Formula  Space group  System  Functional  Remark  Result
ordered Ge$_{0.375}$Si$_{0.625}$  Cm  +0.75% uniaxial strain along [100]  GGA-PBEsol  -  hole effective mass m$_{h}$* harmonically averaged over directions 0.144 m0; strain energy per atom 0.587 meV per atom; axial stress under uniaxial loading (tensile positive) 1.193 GPa
SrPbZrTiO$_{6}$  Pmm2  +3% uniaxial strain along [001], other dimensions held  GGA-PBE  -  hole effective mass m$_{h}$* harmonically averaged over directions 0.599 m0; strain energy per atom 2.434 meV per atom; axial stress under uniaxial loading (tensile positive) 1.963 GPa
Sn$_{2}$Ge$_{2}$Se$_{5}$S$_{3}$  -  2D sheet  GGA-PBEsol  -  hole effective mass m$_{h}$* harmonically averaged over directions 0.344 m0
In$_{2}$AlAs$_{3}$  I$\bar{4}$m2  -  GLLB-SC  -  hole effective mass m$_{h}$* harmonically averaged over directions 0.093 m0
ScAl$_{4}$BN$_{6}$  P3m1  on the lattice of YAl4BN6  GGA-PBE  -  hole effective mass m$_{h}$* harmonically averaged over directions 0.822 m0
MgZnSi$_{2}$N$_{4}$  P2$_{1}$  -1.5% uniaxial strain along [001]  GGA-PBE  doubtful  hole effective mass m$_{h}$* harmonically averaged over directions 1.341 m0
Ba2LaTaO6  R-3  +4.5% biaxial strain in the (0001) plane  r2SCAN meta-GGA  doubtful  hole effective mass m$_{h}$* harmonically averaged over directions 2.672 m0
HfSnC$_{2}$O$_{8}$  I$\bar{4}$m2  at 1.5 GPa  PW91  -  hole effective mass m$_{h}$* harmonically averaged over directions 2.140 m0
cubic lead hafnate  -  -  TPSS  doubtful  hole effective mass m$_{h}$* harmonically averaged over directions 0.474 m0
cadmium iodide (CdI$_{2}$)  -  2D sheet, +2% biaxial strain in its plane  DFT-LDA  -  hole effective mass m$_{h}$* harmonically averaged over directions 0.655 m0; strain energy per atom 4.461 meV per atom; mean normal membrane stress (tension positive) 0.737 N/m
Ba$_{2}$ZrTiO$_{6}$  Amm2  +3% biaxial strain in the (001) plane  WC  -  hole effective mass m$_{h}$* harmonically averaged over directions 1.272 m0
Y$_{2}$InGaO$_{6}$  P$\bar{6}$m2  -1% uniaxial strain along [1-100]  GGA-PBEsol  -  hole effective mass m$_{h}$* harmonically averaged over directions 1.172 m0; strain energy per atom 0.689 meV per atom; axial stress under uniaxial loading (tensile positive) -1.548 GPa
Na$_{2}$CoSnO$_{4}$  C2/m  +1% biaxial strain in the (001) plane  r2SCAN meta-GGA  doubtful  hole effective mass m$_{h}$* harmonically averaged over directions 7.189 m0
InGa$_{2}$AlO$_{6}$  Cm  at 9 GPa  r2SCAN meta-GGA  doubtful  hole effective mass m$_{h}$* harmonically averaged over directions 2.224 m0
Cd3ZnS3Se  R3m  -  revTPSS  -  hole effective mass m$_{h}$* harmonically averaged over directions 0.312 m0
InSbSe$_{3}$  R3m  +1.5% biaxial strain in the (0001) plane, other dimensions held  PBEsol+D3  -  hole effective mass m$_{h}$* harmonically averaged over directions 0.303 m0; strain energy per atom 4.585 meV per atom; mean in-plane stress (negative in compression) 1.859 GPa
ZrTiO4  Cmmm  -1% biaxial strain in the (001) plane  vdW-DF-C09  -  hole effective mass m$_{h}$* harmonically averaged over directions 1.799 m0
ordered Sn$_{0.5}$Ge$_{0.5}$O$_{2}$  Pnc2  -  vdW-DF-cx  doubtful  hole effective mass m$_{h}$* harmonically averaged over directions 2.093 m0
SrPbTi$_{2}$O$_{6}$  P4/mmm  on the lattice of SrPbSn2O6  GGA-PBE  doubtful  hole effective mass m$_{h}$* harmonically averaged over directions 1.651 m0
indium monosulfide (InS)  -  2D sheet  GGA-PBE  -  hole effective mass m$_{h}$* harmonically averaged over directions 0.570 m0
cubic sodium tungstate  -  +1.6% biaxial strain in the (001) plane  DFT-LDA  -  hole effective mass m$_{h}$* harmonically averaged over directions 4.221 m0
KCaZrNbO$_{6}$  F$\bar{4}$3m  -  AM05  doubtful  hole effective mass m$_{h}$* harmonically averaged over directions 1.353 m0
CaSnF6  R-3  -  revPBE  doubtful  hole effective mass m$_{h}$* harmonically averaged over directions 6.636 m0
Mo4Se5Te3  P3m1  -  optB86b-vdW  doubtful: the gap is so narrow that the bands may be inverted  hole effective mass m$_{h}$* harmonically averaged over directions 1.278 m0